First-principles data

compound & space group & case & functional & remark & result \\
\hline
SnSiO4 & Cmmm & +1.6% biaxial strain in the (001) plane & PBEsol & - & V/N 10.2 Å3/atom \\
CdI$_{2}$ (cadmium diiodide) & - & isolated sheet & PBEsol & - & ionisation energy 6.28 eV \\
YLuO3 & P3m1 & -1.5% biaxial strain in the (0001) plane & CHGNet 0.3.0 (machine-learned potential) & - & strain energy 4.649 meV per atom; ⟨σ$_{∥}$⟩ (tension positive) -3.722 GPa \\
RbYCr$_{2}$O$_{6}$ & P4/mmm & [100] axis strained by -3.6%, remaining dimensions unchanged & PBE & - & net spin moment 0.40 μ_B/atom \\
PbSiP$_{2}$ & P3m1 & ε$_{biax}$ = +0.8% in the (0001) plane & PBE+D3(BJ) & - & strain perpendicular to the (0001) plane -0.292 % \\
Cd2Sc2InGaO8 & C2/m & - & PBE & - & V/N 13.3 Å3/atom \\
GeSi$_{11}$ & Cm & - & PBE0@PBE & - & computed lowest direct band-gap energy E$_{dir}$ 1.849 eV \\
NaLiTa2S6 & Cmmm & - & r2SCAN & - & ρ$_{calc}$ 4.772 g/cm³; mean NN distance 2.506 Å; unit-cell parameter a 9.155 Å; lattice parameter b 9.187 Å; lattice constant c 4.834 Å; mean bond length between the S site and its 2 nearest neighbours 2.423 Å \\
ilmenite CdSnO3 & R-3 & - & SevenNet-0 (machine-learned potential) & - & V/N 13.6 Å3/atom \\
Co$_{2}$PdSi$_{6}$ & P-3m1 & - & r2SCAN & - & E$_{f}$ -0.34 eV per atom \\
Na$_{3}$V$_{4}$Au & Pmmn & - & PBE & - & unit-cell parameter a 5.442 Å; lattice parameter b 11.37 Å; lattice constant c 6.331 Å \\
brookite (titanium(IV) oxide) & - & (100) plane strained biaxially by +3%, remaining dimensions unchanged & GFN1-xTB (tight binding) & - & softest optical mode frequency at q = 0 (negative if unstable) 73.19 cm^-1 \\
K$_{3}$PS$_{2}$Se$_{2}$ & Fmm2 & - & PBE & - & reciprocal of the direction-averaged inverse hole effective mass 1.304 m_0; G$_{H}$ 7.35 GPa; VRH Young's modulus 19.06 GPa \\
Sc2AlN3 & Immm & -1.5% biaxial strain in the (001) plane & r2SCAN & without LO-TO splitting & ω$_{max}$(Γ) 653 cm^-1 \\
Cd$_{2}$PF & R-3m & - & r2SCAN & - & density of states N(E) averaged over approximately E$_{F}$ ± 0.2 eV 0.147 states/eV per atom \\
KBeMnF$_{6}$ & P2$_{1}$/m & - & PBE+U & - & E$_{f}$ -3.10 eV per atom \\